DFT results

[PBEsol] RuNiAl2 in P4/mmm: DOS within ~0.2 eV of E_F = 0.346 states/eV per atom, average electron speed at the Fermi level = 5.357 10⁵ m/s, VRH shear modulus G = 108.8 GPa, VRH Young's modulus = 274.4 GPa, c11 = 303.9 GPa, c12 = 140.1 GPa
[PBE] monoclinic Fe3NiB4 in Cm, +0.5% uniaxial strain along [100]: DOS within ~0.2 eV of E_F = 0.628 states/eV per atom, spin polarisation near the Fermi level = -20.99 %, largest local spin magnetic moment μ_spin = 1.100 Bohr magnetons, elastic strain energy = 0.169 meV/atom, tension-positive uniaxial stress = 1.291 GPa
[PBEsol] rhombohedral Be2SeSO2 in R3m: DOS within ~0.2 eV of E_F = 0.159 states/eV per atom
[r²SCAN] trigonal TaMoSSe3 in P3m1: DOS within ~0.2 eV of E_F = 0.415 states/eV per atom